DFT results

formula & space group & system & functional & remark & specific surface energy [J/m2] \\
\hline
V3S4 & C2/m & (010) slab, film 7.9 angstroms in thickness & MACE-MPA-0 (machine-learned potential) & not the ground state & 0.83 \\
Y5Ag & P4/mmm & (101) slab, film 13.6 angstroms in thickness & SevenNet-0 (machine-learned potential) & - & 0.75 \\
K2PtSb2 & Cmcm & (100) slab, film 13.8 angstroms in thickness & HISS & doubtful: it includes the strain energy of another functional's geometry & 0.16 \\
CdHg3ZnTe5 & R3m & (11-20) slab, film 4.5 angstroms in thickness & DFT-r2SCAN & - & 0.15 \\
Ta2Mo5 & R-3m & (0001) slab, film 19.3 angstroms in thickness & DFT-HSE06 & doubtful: it includes the strain energy of another functional's geometry & 3.24 \\
AuAg4Al & Cmmm & (010) slab, film 12.5 angstroms in thickness & DFT-r2SCAN & - & 1.10 \\
MnSbS2Cl & Pnma & (010) slab, film 5.7 angstroms in thickness & DFT-PBEsol & not the ground state & 0.58 \\
perovskite CaCrO3 & - & (001) slab, film 5.2 angstroms in thickness & MACE-MPA-0 (machine-learned potential) & not the ground state & 0.79 \\
TiW2NbO8 & Cmm2 & (010) surface, 3.4 Å film & PET-OMat-S (machine-learned potential) & - & 0.93 \\
InBiTe & Pnma & (010) slab, film 4.4 angstroms in thickness & DFT-PBEsol & - & 0.32 \\
Ca3YZr2N6 & C2/m & (010) slab, film 15.1 angstroms in thickness & HISS & doubtful: it includes the strain energy of another functional's geometry & 2.01 \\
CoCuAl & P21/m & (100) slab, film 7.7 angstroms in thickness & DFT-r2SCAN & - & 1.90 \\